{"formula": "LaCu₂Sb₂O₄Te₂", "sg": "I4/mmm", "xc": "r²SCAN+rVV10", "shortest Sb–O bond length [Å]": 2.18, "shortest La–O bond length [Å]": 2.48, "shortest Cu–Te bond length [Å]": 2.59}